Simulation summary

## SiF2 adsorbed on Mo(111)
RPBE//rev-vdW-DF2 results
remark: the same calculation in rev-vdW-DF2 missed its lab check on binding energies
harmonic Gibbs free energy of adsorption at 10 Pa and 200 °C: -1.10 eV
harmonic Gibbs free energy of adsorption at 10 Pa and 300 °C: -0.84 eV
harmonic Gibbs free energy of adsorption at 10 Pa and 400 °C: -0.58 eV

## C2H2 adsorbed on Si-terminated tetragonal MoSi2(112)
optB88-vdW//rev-vdW-DF2 results
remark: the same calculation in rev-vdW-DF2 missed its lab check on binding energies
harmonic Gibbs free energy of adsorption at 10 Pa and 200 °C: -0.94 eV
harmonic Gibbs free energy of adsorption at 10 Pa and 300 °C: -0.67 eV
harmonic Gibbs free energy of adsorption at 10 Pa and 400 °C: -0.41 eV

## CH4 adsorbed on Rh(211)
optB88-vdW//rev-vdW-DF2 results
remark: the same calculation in rev-vdW-DF2 missed its lab check on binding energies
harmonic Gibbs free energy of adsorption at 10 Pa and 200 °C: 0.64 eV
harmonic Gibbs free energy of adsorption at 10 Pa and 300 °C: 0.81 eV
harmonic Gibbs free energy of adsorption at 10 Pa and 400 °C: 0.99 eV

## CH₃CCH on Ru(101̄5)
r2SCAN+rVV10//rev-vdW-DF2 results
remark: the same calculation in rev-vdW-DF2 missed its lab check on binding energies
harmonic Gibbs free energy of adsorption at 10 Pa and 200 °C: -2.33 eV
harmonic Gibbs free energy of adsorption at 10 Pa and 300 °C: -2.07 eV
harmonic Gibbs free energy of adsorption at 10 Pa and 400 °C: -1.81 eV

## CH3CN adsorbed on Ni/Si-terminated NiSi(010) (axes b < a < c)
r2SCAN+rVV10//rev-vdW-DF2 results
remark: the same calculation in rev-vdW-DF2 missed its lab check on binding energies
harmonic Gibbs free energy of adsorption at 10 Pa and 200 °C: -0.76 eV
harmonic Gibbs free energy of adsorption at 10 Pa and 300 °C: -0.50 eV
harmonic Gibbs free energy of adsorption at 10 Pa and 400 °C: -0.25 eV

## CH₂CHCCH on Ir(211)
optB88-vdW//rev-vdW-DF2 results
remark: the same calculation in rev-vdW-DF2 missed its lab check on binding energies
harmonic Gibbs free energy of adsorption at 10 Pa and 200 °C: -2.44 eV
harmonic Gibbs free energy of adsorption at 10 Pa and 300 °C: -2.13 eV
harmonic Gibbs free energy of adsorption at 10 Pa and 400 °C: -1.81 eV

## CH₃C(CH₃)NC(CH₃)O on Cu(111)
optB88-vdW//rev-vdW-DF2 results
remark: the same calculation in rev-vdW-DF2 missed its lab check on binding energies
harmonic Gibbs free energy of adsorption at 10 Pa and 200 °C: 0.64 eV
harmonic Gibbs free energy of adsorption at 10 Pa and 300 °C: 0.96 eV
harmonic Gibbs free energy of adsorption at 10 Pa and 400 °C: 1.27 eV

## Ti(N(CH3)2)2Cl2 adsorbed on Si-terminated C54-TiSi2(111)
rev-vdW-DF2 results
remark: this method missed its lab check on binding energies
harmonic Gibbs free energy of adsorption at 10 Pa and 200 °C: 0.01 eV
harmonic Gibbs free energy of adsorption at 10 Pa and 300 °C: 0.36 eV
harmonic Gibbs free energy of adsorption at 10 Pa and 400 °C: 0.70 eV

## CH₃NHCCH(ads) on CoAl(110) with Al/Co termination
r2SCAN+rVV10//rev-vdW-DF2 results
remark: the same calculation in rev-vdW-DF2 missed its lab check on binding energies; the slab's lower magnetic state isn't used
harmonic Gibbs free energy of adsorption at 10 Pa and 200 °C: -2.33 eV
harmonic Gibbs free energy of adsorption at 10 Pa and 300 °C: -2.04 eV
harmonic Gibbs free energy of adsorption at 10 Pa and 400 °C: -1.77 eV